First-principles data

CoSi2 (space group Fm-3m), cubic fluorite, shear plane (110), shear direction [001], all other σij = 0 by RPBE (remark: past the first instability in r2SCAN) → τ_true at shear strain γ = 12.2% 6.82 GPa, τ_true at shear strain γ = 14% 7.03 GPa, τ_true at shear strain γ = 14.9% 7.12 GPa, τ_true at shear strain γ = 15.8% 7.34 GPa, τ_true at shear strain γ = 17.5% 8.57 GPa, τ_true at shear strain γ = 21% 11.4 GPa
BCl3 + GeH2 → BCl2GeH2Cl (insertion, gas phase) by ωB97M-V//ωB97X-D3(BJ) → molar reaction enthalpy ΔrH at T = 298 K -138.5 kJ mol⁻¹, reaction Gibbs energy ΔrG at 100 °C and 1 bar -85.9 kJ mol⁻¹, reaction Gibbs energy ΔrG at 200 °C and 1 bar -71.2 kJ mol⁻¹, reaction Gibbs energy ΔrG at 300 °C and 1 bar -56.6 kJ mol⁻¹, reaction Gibbs energy ΔrG at 400 °C and 1 bar -42.0 kJ mol⁻¹